Q: What does MACE-MPA-0 (machine-learned potential) give for Th2Cu intermetallic [I4/mcm] (cell parameters taken from Th2Au) (remark: without LO-TO splitting)?
A: The top zone-centre optical mode is 130 cm⁻¹.